Formula  Method  Remark  Result
R-3m Bi(01-12) on Ia-3 Sc2O3(110)  r2SCAN+rVV10  -  smallest cross-interface atomic separation 2.78 angstrom; interface dipole potential step ΔV 0.492 eV
Pmc21 AlInN2(010) [wurtzite (10-10)] on Pnma SrH2(001)  r2SCAN+rVV10 with HSE06 band edges  -  barrier height for holes going from AlInN2 to SrH2 0.488 eV; barrier height for electrons going from SrH2 to AlInN2 -1.21 eV
zinc (0001) coating on magnesium oxide (001)  r2SCAN+rVV10  -  film–substrate separation 2.83 angstrom
ε-GaSe (0001)/tetragonal bismuth oxyfluoride (001) junction  r2SCAN+rVV10 with HSE06 band edges  -  barrier height for holes going from GaSe to BiOF 2.00 eV; barrier height for electrons going from BiOF to GaSe -0.420 eV
cubic SrTl (111)/hexagonal silver cobalt oxide (0001) interface  r2SCAN+rVV10  this method failed a lab check: work of separation  work of separation 3.53 J/m²
NaCl-type terbium arsenide (100)/α-BaCu2Se2 (100)  r2SCAN+rVV10 with HSE06 band edges  this method failed a lab check: a barrier's change between two metals on one substrate; 4f levels left out  n-type Schottky barrier 0.780 eV; p-type Schottky barrier 0.910 eV
Pm-3m KZnF3(110) on Cmc21 ZrGeTe4(010)  r2SCAN+rVV10 with HSE06 band edges  -  barrier height for holes going from KZnF3 to ZrGeTe4 -4.18 eV; barrier height for electrons going from ZrGeTe4 to KZnF3 1.56 eV
tetragonal iron platinum (001)/cubic silicon (100) interface  r2SCAN+rVV10  -  smallest cross-interface atomic separation 2.42 angstrom; interface dipole potential step ΔV 0.0873 eV